Simulation summary

HSE06 gives AgGaO2 (silver gallium oxide) (I-42d) (-2.4% uniaxial strain along [110]) a lattice parameter a of 5.053 angstrom, a unit-cell parameter c of 8.556 angstrom, a density of 6.375 g/cm^3, an average nearest-neighbor distance of 1.974 angstrom, a shortest Ga–neighbor distance in the first coordination shell of 1.844 angstrom and a largest Ga–ligand distance in the first coordination shell of 1.844 angstrom.

r2SCAN gives SnIn2ZnO6 (R3) (+2.4% uniaxial strain along [0001]) a lattice parameter a of 5.369 angstrom, a unit-cell parameter c of 14.67 angstrom, a density of 6.933 g/cm^3, an average nearest-neighbor distance of 2.054 angstrom, a shortest Zn–neighbor distance in the first coordination shell of 2.030 angstrom and a largest Zn–ligand distance in the first coordination shell of 2.030 angstrom.

When WCl6 (rhombohedral, R-3) at ambient pressure is measured, the density is 3.52 g/cm³ (298 K). When WCl6 (α, R-3) at ambient pressure is measured, a = 6.1, c = 16.71 Å. HSE06+D3 gives α-tungsten hexachloride (at 2 GPa) a lattice parameter a of 5.953 angstrom, a unit-cell parameter c of 16.34 angstrom, a density of 3.940 g/cm^3, an average nearest-neighbor distance of 2.272 angstrom, a shortest Cl–neighbor distance in the first coordination shell of 2.272 angstrom and a largest Cl–ligand distance in the first coordination shell of 2.272 angstrom.

r2SCAN gives Pb3SnC2Ge2 (Pmm2) (-0.8% biaxial strain in the (001) plane) a lattice parameter a of 3.862 angstrom, a cell length b of 4.106 angstrom, a unit-cell parameter c of 12.12 angstrom, a density of 7.857 g/cm^3, an average nearest-neighbor distance of 2.414 angstrom and a shortest Sn–neighbor distance in the first coordination shell of 2.266 angstrom.

r2SCAN gives Au2VZr5 (P-4m2) (remark: not the ground state) a lattice parameter a of 5.411 angstrom, a unit-cell parameter c of 5.482 angstrom, a density of 9.320 g/cm^3 and an average nearest-neighbor distance of 2.779 angstrom.

Experimentally, SnS2 (P-3m1) has a = 3.63 Å (CdI2 type) and a density of 4.5 g/cm³ (hexagonal). HSE06+D3 gives 2H-SnS2 (P-3m1) a lattice parameter a of 3.648 angstrom, a unit-cell parameter c of 6.079 angstrom, a density of 4.332 g/cm^3, an average nearest-neighbor distance of 2.557 angstrom, a shortest Sn–neighbor distance in the first coordination shell of 2.557 angstrom and a largest Sn–ligand distance in the first coordination shell of 2.557 angstrom.

HSE06 gives CdSr2AsSb (Cmc21) (+0.5% biaxial strain in the (010) plane) a lattice parameter a of 4.611 angstrom, a cell length b of 17.06 angstrom, a unit-cell parameter c of 8.076 angstrom, a density of 5.062 g/cm^3, an average nearest-neighbor distance of 2.938 angstrom and a shortest Cd–neighbor distance in the first coordination shell of 2.746 angstrom.

r2SCAN predicts that PtRhMo2 (Pmmm) has a lattice parameter a of 2.713 angstrom, a cell length b of 4.019 angstrom, a unit-cell parameter c of 5.436 angstrom, a density of 13.73 g/cm^3 and an average nearest-neighbor distance of 2.664 angstrom.

r2SCAN gives ordered BeS0.5Se0.5 (P-4m2) a lattice parameter a of 3.551 angstrom, a unit-cell parameter c of 5.018 angstrom, a density of 3.388 g/cm^3, an average nearest-neighbor distance of 2.155 angstrom, a shortest Se–neighbor distance in the first coordination shell of 2.213 angstrom and a largest Se–ligand distance in the first coordination shell of 2.213 angstrom.

HSE06+D3 gives MgCaAsCl (R-3m) (at 1.5 GPa) a lattice parameter a of 4.265 angstrom, a unit-cell parameter c of 35.79 angstrom, a density of 3.088 g/cm^3, an average nearest-neighbor distance of 2.673 angstrom, a shortest Ca–neighbor distance in the first coordination shell of 2.748 angstrom and a largest Ca–ligand distance in the first coordination shell of 3.042 angstrom.

r2SCAN gives AlAuNiZr (P-3m1) a lattice parameter a of 4.262 angstrom, a unit-cell parameter c of 8.388 angstrom, a density of 9.407 g/cm^3 and an average nearest-neighbor distance of 2.558 angstrom.

r2SCAN predicts that CrNb2CN2 (Immm) (-1.5% biaxial strain in the (010) plane) has a lattice parameter a of 3.040 angstrom, a cell length b of 4.365 angstrom, a unit-cell parameter c of 9.187 angstrom, a density of 7.569 g/cm^3, an average nearest-neighbor distance of 2.105 angstrom and a shortest Nb–neighbor distance in the first coordination shell of 2.125 angstrom.